Computed values

With PBEsol, we obtain for the (010) surface of Pb2Bi2Te5 in Cm (12.7 Å film) an average distance from each atom to its closest neighbor of 2.986 Å, a film thickness (nucleus to nucleus) of 10.59 Å and a shortest interatomic contact of 2.906 Å.

With optB88-vdW, we obtain for a nanosheet of rhombohedral LuTlPI in R3m (number of layers: 3) (remark: doubtful) a CBM depth below vacuum of 4.85 eV.